DFT results

Compound, Symmetry, Functional, "Normalized volume derivative of the magnetic moment, (V/M)(dM/dV)", B [GPa]
Mn5Fe3, Cmmm, r²SCAN, 0.76, 119
Zr6MnTe2, P-62m, r²SCAN, 2.08, 108
monoclinic Co3Te4, C2/m, r²SCAN, 2.32, 66.2
cubic Fe5Al3, Im-3m, r²SCAN, 0.86, 136
hexagonal YCo2, P6/mmm, r²SCAN, 0.89, 104
La5Sn2Si, Pbam, r²SCAN, 0.62, 47.2
cubic NbMn4Fe, F-43m, r²SCAN, 1.55, 130
orthorhombic Ti4InC, Cmcm, r²SCAN, 2.36, 130
tetragonal La6MgIn, P4/mmm, r²SCAN, 3.99, 30.1
CaLaCo2, Amm2, r²SCAN, 0.96, 35.0
tetragonal Bi2RuO6, P4_2/mnm, r²SCAN, 1.05, 143
Nb6MnGa2, P-62m, r²SCAN, 11.9, 165
tetragonal TaV4Fe5, P4/mmm, r²SCAN, 2.64, 128
tetragonal La3AgIn2, P4/mmm, r²SCAN, 0.82, 49.8
cubic Fe2MnSi, Fm-3m, r²SCAN, 1.58, 221
orthorhombic Y2MnC2, Pnma, r²SCAN, 4.52, 111
orthorhombic La2CoNiSn4, Amm2, r²SCAN, 1.51, 76.7
tetragonal Zr8Mn, I4/mmm, r²SCAN, 0.78, 86.7
monoclinic Nb2CoGe, P2_1/m, r²SCAN, 4.61, 177
tetragonal FeCo2PdN, P4/mmm, r²SCAN, 0.61, 208
MnCoAs, P-62m, r²SCAN, 0.93, 132
monoclinic Ba8AgIn2, C2/m, r²SCAN, 1.22, 13.3
orthorhombic YSc2Ni, Cmcm, r²SCAN, -0.13, 58.8
hexagonal CeIrIn, P-62m, r²SCAN, 9.59, 108
YFe2Co2B, Cmm2, r²SCAN, 0.81, 153
rhombohedral Hf3NbCo8, R3m, r²SCAN, 1.46, 190
rhombohedral SrCrSn(PO4)3, R-3, r2SCAN+U, -0.02, 51.7
tetragonal GdScGe, I4/mmm, r²SCAN, 0.02, 74.2
CuTaVS4, Imma, r²SCAN, 0.75, 97.9
cubic Ti2FeRh, Fm-3m, r²SCAN, 2.90, 169
Mn3Pd5, Cmmm, r²SCAN, 0.35, 149
trigonal YbMn2As2, P-3m1, r²SCAN, 0.34, 61.5